r²SCAN predicts that KRbSnCl6 in P3m1 (remark: doubtful: the cell and its end members may not have kept one structure) has an excess enthalpy over a mechanical mixture of P-3m1 Rb2SnCl6 and P-3m1 K2SnCl6 of 0.119 meV per atom.